With HSE06 on r2SCAN geometries, we obtain for an O atom (bonded to 2 In and 1 Ga; 4.00 Å from the defect) at interstitial H (charge -1; as a hydroxyl; nearest metals Ga at 2.4 Å, Ga at 2.4 Å, Zn at 2.5 Å, In at 3.1 Å and In at 3.2 Å) in a-InGaZnO₄ model prepared by cooling at 3 K/ps (remark: such values missed their lab check; a learned potential made the glass; metals trap two of the electrons, and in HSE06 such forms are almost never as stable as charge +1; includes a lasting rearrangement of the glass) a ¹⁷O QCC (C_Q) of 4.15 MHz.